{"compound": "trigonal FeN6Sc5", "space_group": "P-3m1, No. 164", "method": "DFT-PBEsol", "remark": "doubtful", "magnetization M [μ_B/atom]": 0.00}
{"compound": "orthorhombic CoF4Ni", "space_group": "Cmmm, No. 65", "method": "DFT-PBEsol", "magnetization M [μ_B/atom]": 0.17}
{"compound": "hexagonal BiFe3GaY", "space_group": "P-6m2, No. 187", "method": "DFT-PBE", "remark": "not the ground state", "magnetization M [μ_B/atom]": 0.88}
{"compound": "Fe3CoPtNi", "space_group": "P3m1", "system": "-0.75% biaxial strain in the (0001) plane", "method": "DFT-r2SCAN", "magnetization M [μ_B/atom]": 1.82}
{"compound": "trigonal Cu2Mn3PtSb3", "space_group": "P3m1, No. 156", "method": "DFT-PBE", "magnetization M [μ_B/atom]": 1.43}
{"compound": "tetragonal ScVZn2", "space_group": "P4/mmm, No. 123", "system": "under +1.2% shear between [100] and [001]", "method": "DFT (LDA)", "magnetization M [μ_B/atom]": 0.30}
{"compound": "rhombohedral CoCu", "space_group": "R-3m, No. 166", "method": "DFT-r2SCAN", "magnetization M [μ_B/atom]": 0.90}
{"compound": "rhombohedral FeNi3", "space_group": "R-3m, No. 166", "method": "DFT-r2SCAN", "magnetization M [μ_B/atom]": 1.22, "experiment": "FeNi3 (Cu3Au type, Pm-3m): saturation moment per atom 1.2 μB (0 K, ordered state)"}
{"compound": "hexagonal Co3Pt2Re3", "space_group": "P-6m2, No. 187", "method": "DFT (LDA)", "magnetization M [μ_B/atom]": 0.26}
{"compound": "orthorhombic AgCoCu", "space_group": "Imm2, No. 44", "system": "external pressure of 1.5 GPa", "method": "DFT (LDA)", "magnetization M [μ_B/atom]": 0.56}
{"compound": "rhombohedral AlCo8Ta3", "space_group": "R3m, No. 160", "system": "cell parameters taken from Ta3Ru8Al", "method": "DFT-PBEsol", "magnetization M [μ_B/atom]": 0.53}
{"compound": "rhombohedral CuFe6Sn4", "space_group": "R-3m, No. 166", "system": "external pressure of 5 GPa", "method": "DFT (LDA)", "magnetization M [μ_B/atom]": 1.06}
{"compound": "rhombohedral K2NiO6S2", "space_group": "R-3m, No. 166", "method": "DFT-r2SCAN", "magnetization M [μ_B/atom]": 0.00}
{"compound": "tetragonal GaMnNi2", "space_group": "I4/mmm, No. 139", "system": "+3% [100] uniaxial strain, lateral dimensions fixed", "method": "DFT-PBEsol", "magnetization M [μ_B/atom]": 1.02, "experiment": "unstrained GaMnNi2 (Fm-3m): saturation moment per atom 1.05 μB"}
{"compound": "hexagonal CrMo2N6Ti3", "space_group": "P-6, No. 174", "system": "ε_biax = +0.75% in the (0001) plane", "method": "DFT-PBEsol", "magnetization M [μ_B/atom]": 0.04}
{"compound": "rhombohedral BiFe2O6Ru", "space_group": "R3, No. 146", "method": "AM05", "magnetization M [μ_B/atom]": 0.10}
{"compound": "rhombohedral CdMnSSe", "space_group": "R3m, No. 160", "system": "ε_biax = -1% in the (0001) plane", "method": "DFT-PBEsol", "magnetization M [μ_B/atom]": 0.00}
{"compound": "monoclinic NbO8Ti3", "space_group": "C2/m, No. 12", "system": "ε_biax = +1.5% in the (001) plane", "method": "revPBE", "magnetization M [μ_B/atom]": 0.03}
{"compound": "Mn2FeCo", "space_group": "P4mm", "system": "-1.5% biaxial strain in the (110) plane", "method": "DFT-PBE", "magnetization M [μ_B/atom]": 1.69}
{"compound": "rock-salt NdSe", "method": "DFT-PBE", "magnetization M [μ_B/atom]": 1.85}
{"compound": "Br2CoCrS2", "system": "two-dimensional (2D) nanosheet, ε_biax = +1% in plane", "method": "DFT-PBEsol", "magnetization M [μ_B/atom]": 0.49}
{"compound": "CsCl-type AgGd", "space_group": "Pm-3m, No. 221", "method": "DFT-r2SCAN", "magnetization M [μ_B/atom]": 3.81}
{"compound": "tetragonal AsK2Mn2P", "space_group": "P4mm, No. 99", "method": "DFT-PBE", "magnetization M [μ_B/atom]": 0.00}
{"compound": "HfCoNiSi2", "space_group": "I-4m2", "system": "+3% uniaxial strain along [001], other dimensions held", "method": "DFT-PBE", "magnetization M [μ_B/atom]": 0.14}
{"compound": "MnFeCo2Pt2Ni2", "space_group": "P4/mmm", "method": "AM05", "magnetization M [μ_B/atom]": 1.37}
{"compound": "monoclinic Br2Mn", "space_group": "C2/m, No. 12", "system": "under +1.5% shear between [010] and [001]", "method": "rev-vdW-DF2", "magnetization M [μ_B/atom]": 0.00}
{"compound": "CeLaTe6", "system": "two-dimensional (2D) nanosheet, ε_biax = -1% in plane", "method": "DFT-r2SCAN", "remark": "doubtful", "magnetization M [μ_B/atom]": 0.10}
{"compound": "rhombohedral Co2Cu3", "space_group": "R-3m, No. 166", "system": "ε_biax = +1% in the (0001) plane", "method": "DFT-PBE", "magnetization M [μ_B/atom]": 0.64}
{"compound": "rhombohedral GdO2Y", "space_group": "R3m, No. 160", "system": "ε_biax = +1% in the (0001) plane", "method": "DFT-PBE", "magnetization M [μ_B/atom]": 2.12}
{"compound": "orthorhombic FeNi2Pt", "space_group": "Pmma, No. 51", "system": "-1.2% uniaxial strain parallel to [100]", "method": "DFT-PBEsol", "magnetization M [μ_B/atom]": 1.16}
{"compound": "tetragonal Co7Fe", "space_group": "P4/mmm, No. 123", "method": "DFT-PBEsol", "remark": "doubtful", "magnetization M [μ_B/atom]": 1.73}
{"compound": "GeO2V2", "system": "two-dimensional (2D) nanosheet", "method": "DFT-PBEsol", "magnetization M [μ_B/atom]": 0.41}